Calculated properties

thermal ALD of Co on Co(0001) from Co(CH2CHCH2)(CO)3, then O2, doses: 10 Pa for 2 s then 100 Pa for 10 s, with 5 s purges / a mean-field microkinetic model on rev-vdW-DF2 (worse than guessing on published processes) (remark: this model missed its lab check; the growth of metal is probably false, as such processes give oxides; may miss an oxide, with no Hubbard U; the model has no sink for the precursor's carbon, so any that stays limits growth; saturation is unsure, as dense layers rebuild the surface; self-limited growth) / net Co loading per cycle at T = 100 °C: 4.2 atoms/nm² / net Co loading per cycle at T = 200 °C: 6.2 atoms/nm² / net Co loading per cycle at T = 300 °C: 6.7 atoms/nm² / net Co loading per cycle at T = 400 °C: 11 atoms/nm²
A-type La2O3, N on the O site (N_O), μ_tot(q = +4) = 1 μB, μ_tot(q = +3) = 2 μB, q = +4 in a metastable atomic configuration / HISS (remark: may be a broken-symmetry spin state; one charge is never the lowest (negative U); the host also self-traps holes; such barriers missed their lab check, and real ones can be far lower) / classical thermal barrier for hole capture from the 1D configuration-coordinate model, starting charge state +3: 0.04 eV / hole capture barrier from Marcus theory (initial charge state +3): 0.04 eV